Calculated properties

r2SCAN run on (100) tetragonal GeSi3 surface (P-4m2), H-terminated 5.8 Å slab finished: VBM depth below vacuum = 4.91 eV
HSE12s run on orthorhombic Ru5PdGa6 intermetallic (Immm), (001) slab, d_slab = 6.4 Å (remark: doubtful) finished: electronic density of states near the Fermi level (within about 0.2 eV) = 0.465 states/eV per atom